SevenNet-l3i5 (machine-learned potential) run on tungsten molybdenum nitride (WMoN) (R3m), under 4.5 GPa pressure finished: average volume per atom = 12 Å³ per atom
GGA-PBEsol run on lithium molybdenum oxide (Li₄MoO₄) (I4/m) finished: average volume per atom = 10 Å³ per atom
GFN1-xTB (tight binding) run on niobium titanium oxide (NbTi₃O₈) (P6₃mc) finished: average volume per atom = 10 Å³ per atom
PET-OMat-S (machine-learned potential) run on gallium aluminum nitride (Ga₂AlN₃) (R3) finished: average volume per atom = 11 Å³ per atom